r2SCAN+rVV10 run on SiO2(001) (I-42d) (distorted by relaxation)/WSi2(001) (remark: this method missed its lab check) finished: out-of-plane static dielectric constant of the film = 4.09
r2SCAN+rVV10 run on Fm-3m BaF2(111) on Pm-3m RuAl(111) (remark: this method missed its lab check) finished: out-of-plane static dielectric constant of the film = 7.40
r2SCAN+rVV10 run on LaScO3(100)/Ta(110) (remark: this method missed its lab check) finished: out-of-plane static dielectric constant of the film = 28.0
r2SCAN+rVV10 run on cubic BN(110)/Mo(110) (remark: this method missed its lab check) finished: out-of-plane static dielectric constant of the film = 7.14
r2SCAN+rVV10 run on LaOF(100)/Ta(110) (remark: this method missed its lab check) finished: out-of-plane static dielectric constant of the film = 15.0
r2SCAN+rVV10 run on HfSiO4(101)/hexagonal Co(0001) (remark: this method missed its lab check) finished: out-of-plane static dielectric constant of the film = 11.6
r2SCAN+rVV10 run on BeO(11-20)/WC(10-10) (remark: this method missed its lab check) finished: out-of-plane static dielectric constant of the film = 6.70
r2SCAN+rVV10 run on MgAl2O4(100)/Fe(100) (remark: this method missed its lab check) finished: out-of-plane static dielectric constant of the film = 7.97
r2SCAN+rVV10 run on Pnma CaZrO3(010) on Fm-3m Al(100) (remark: it rests on a soft mode; this method missed its lab check) finished: out-of-plane static dielectric constant of the film = 47.2
r2SCAN+rVV10 run on Si2N2O(100)/Al(111) (remark: this method missed its lab check) finished: out-of-plane static dielectric constant of the film = 5.45
r2SCAN+rVV10 run on trigonal La2O3(0001)/Ir(110) (remark: this method missed its lab check) finished: out-of-plane static dielectric constant of the film = 25.3
r2SCAN+rVV10 run on cubic ZrO2(111) (distorted by relaxation)/Ru(0001) (remark: it rests on a soft mode; this method missed its lab check) finished: out-of-plane static dielectric constant of the film = 35.9
r2SCAN+rVV10 run on tetragonal ZrO2(101)/Ir(111) (remark: it rests on a soft mode; this method missed its lab check) finished: out-of-plane static dielectric constant of the film = 47.3
r2SCAN+rVV10 run on P42/nmc ZrO2(001) on Fm-3m Ni(100) (remark: this method missed its lab check) finished: out-of-plane static dielectric constant of the film = 17.5
r2SCAN+rVV10 run on P4/nmm LaOF(001) on Fm-3m Pd(100) (remark: this method missed its lab check) finished: out-of-plane static dielectric constant of the film = 10.7
r2SCAN+rVV10 run on monoclinic ZrO2(110)/Ti(10-10), which rearranged (remark: this method missed its lab check) finished: out-of-plane static dielectric constant of the film = 21.4